Calculated properties

a-Tb0.7Hf0.3ON0.43/4H-SiC insulator-semiconductor interface by DFT (r2SCAN) (remark: a learned potential made the glass) → insulator density 8.293 g/cm³, insulator's optical permittivity 4.707
Ni4B3 on a c-BN(110) substrate by r2SCAN with HSE06 band edges (remark: this method failed its lab check) → electron barrier 2.78 eV, hole barrier 3.00 eV
interface between Ir(111) and LiCl(001) by r2SCAN+rVV10 with HSE06 band edges → electron barrier 4.49 eV
Si1−xGex (x = 0.03125)/Si1−xGex (x = 0.75) heterostructure, coherently strained to (001)-oriented Si0.25Ge0.75 by HSE06 with spin–orbit coupling → electron barrier from the first layer into the second 0.672 eV, hole barrier from the first layer into the second -0.376 eV, theoretical first layer's gap 0.629 eV, theoretical second layer's gap 0.925 eV
a-SiO2/largely crystalline HfO2 stack with a dipole layer of 50% Be/50% Cs oxide by r2SCAN with HSE06's opening (remark: a learned potential made the glass) → theoretical slab gap 4.540 eV
Nb3S4(10-10) (P6_3/m)/TiS3(10-1) (P2_1/m) interface by r2SCAN+rVV10 with HSE06 band edges (remark: this method failed a lab check: a barrier's change between two metals on one substrate) → electron barrier 0.21 eV, hole barrier 0.88 eV
BaSiF6(11-20) (R-3m) grown on Ca4Bi2O(001) (I4/mmm) by r2SCAN+rVV10 → work of separation 0.35 J/m², shortest distance across 2.49 Å, interface dipole -0.94 eV
PtGe2(101) (Pnnm)/ZnSnSb2(100) (I-42d) interface by r2SCAN+rVV10 with HSE06 band edges (remark: this method failed a lab check: a barrier's change between two metals on one substrate) → electron barrier 0.23 eV, hole barrier 0.13 eV
film of Ar(100) (Fm-3m) on Ca2ZnN2(001) (I4/mmm) by r2SCAN+rVV10 with HSE06 band edges → valence offset (film less substrate) -8.85 eV, conduction offset (film less substrate) -0.04 eV
P63/mmc LiNbO2(0001) on P41212 TeO2(101) by r2SCAN+rVV10 → work of separation 1.34 J/m², shortest distance across 1.83 Å, interface dipole -1.86 eV
Sc on an InP(001) substrate by r2SCAN with HSE06 band edges (remark: this method failed a lab check: a barrier's change between two contacts on one III–V crystal; this method failed a lab check: a barrier's change between two nitrides or other such compounds on Si or Ge) → electron barrier 0.08 eV, hole barrier 1.25 eV
KTaO3/BaxPb1−xTiO3 (x = 0.5) heterostructure, coherently strained to (001)-oriented SrTiO3 by a dielectric-dependent hybrid with spin–orbit coupling (remark: this method failed a lab check: barrier for electrons) → electron barrier from the first layer into the second -0.119 eV